DFT results

Ba2Al [C2/m, monoclinic] / r²SCAN+rVV10 / theoretical energy band gap 0.00 eV